Computed values

Calculations on the neutral v_Ta defect in Ta2Ge in Pnma, no. 62 with r2SCAN yield a neutral vacancy formation energy E_f for the lowest-electronegativity element of 2.00 eV and a net magnetic moment of the vacancy supercell relative to the pristine supercell of 0.00 μ_B. With r2SCAN, we obtain for the neutral v_Zr defect in dizirconium silicide (Zr2Si) in I4/mcm, no. 140 a neutral vacancy formation energy E_f for the lowest-electronegativity element of 4.52 eV and a net magnetic moment of the vacancy supercell relative to the pristine supercell of 2.22 μ_B. Calculations on a neutral Ga vacancy in Ga2SbAs in I-42d with r²SCAN+rVV10 yield a neutral vacancy formation energy E_f for the lowest-electronegativity element of 2.65 eV and a net magnetic moment of the vacancy supercell relative to the pristine supercell of 0.00 μ_B.